{"compound": "IrMgGe", "space_group": "Pnma", "method": "r²SCAN", "formation energy [eV atom⁻¹]": -0.53}
{"compound": "Sc3Pd2Au2", "space_group": "C2/m", "method": "r²SCAN", "formation energy [eV atom⁻¹]": -0.80}